Formula, Case, Method, Remark, Result
m-HfO₂, "defect pair of a tantalum dopant on a hafnium site and a nitrogen dopant on an oxygen site, O site in a shell of 3 Hf, mean radius 2.08 Å, charge states +2 and +1 with net moments of 0 μB and 1 μB respectively", DD-r2SCAN, one charge is never the lowest (negative U); a lower electronic state was found; the host also self-traps holes; such values missed their lab check, "E_opt (vertical), hole photoionization to the valence band from charge +2 5.63 eV"
C_O near the a-HfO₂/a-In₃GaZn₂O₈ interface, "depth in a-In₃GaZn₂O₈ = 0.5 Å, relative to interface 1", TASK, one site in one model; shallow levels aren't counted; the defect moves or rebonds away from this site; includes a wider rearrangement of the stack, stable charge state at the a-In₃GaZn₂O₈ VBM 6 e; equilibrium charge state at EF = EC in a-In₃GaZn₂O₈ -2 e
amorphous InGaZnO4, "reaction In-O + NH3 → In-NH2 + H-O of one molecule with one In-O bond, at one 2.19 Å bond picked as typical, with the attacked In bonded to 6 O, and the leaving O to 4 In at angles of 108°, 112° and 139° to the bond, with the molecule beside it, before it reacts", r2SCAN+rVV10, a learned potential made the glass, distance between the attacked In and the leaving O 2.30 Å; d(In–N) between the attacked atom and the N from the molecule 2.30 Å; N(molecule)–H(transferred) distance 1.03 Å; distance between the leaving O and the transferred H 2.85 Å
reaction Ti(CH3)* → Ti* + CH3* on Si/Ti-terminated C54-TiSi2(131) (axes a < b < c), -, RPBE//rev-vdW-DF2, this method puts whole depositions too far uphill, "reaction energy E_rxn, non-interacting separate adsorbates 0.49 eV"